DFT results

1. wurtzite ZnO (P63mc), Li on Zn's site next to interstitial Li, charge 0, Cs symmetry: r2SCAN (remark: the structure may be metastable in r2SCAN) 2nd shortest Li–O bond length at the defect 1.817 Å, minimum Li-O bond distance at the defect site 1.807 Å, total magnetic moment (spin contribution) 0 μB